Within PBEsol, Ag3BiS4 (I-42m) is found to have a C$_{33}$ of 69.59 GPa, a C$_{44}$ of 17.52 GPa, a Poisson's ratio (Voigt–Reuss–Hill average) of 0.415, a polycrystalline P-wave velocity of 3.694 km s⁻¹, an aggregate shear-wave velocity V$_S$ of 1.411 km s⁻¹ and a Debye temperature derived from elastic moduli of 165.2 K.

Within optB88-vdW, Ba$_2$ZrTiN$_4$ (No. 82) is found to have a C$_{33}$ of 85.05 GPa, a C$_{44}$ of 31.81 GPa, a Poisson's ratio (Voigt–Reuss–Hill average) of 0.359, a polycrystalline P-wave velocity of 4.933 km s⁻¹, an aggregate shear-wave velocity V$_S$ of 2.315 km s⁻¹ and a Debye temperature derived from elastic moduli of 292.5 K.

Within rVV10, TaMoSSe$_3$ (No. 156) is found to have a C$_{33}$ of 57.38 GPa, a C$_{44}$ of 9.61 GPa and a Poisson's ratio (Voigt–Reuss–Hill average) of 0.277.

Within PBEsol, ZrGe$_2$N$_4$ (No. 160) is found to have a C$_{33}$ of 245.1 GPa, a C$_{44}$ of 73.52 GPa, a Poisson's ratio (Voigt–Reuss–Hill average) of 0.321, a polycrystalline P-wave velocity of 6.862 km s⁻¹, an aggregate shear-wave velocity V$_S$ of 3.525 km s⁻¹ and a Debye temperature derived from elastic moduli of 523.1 K.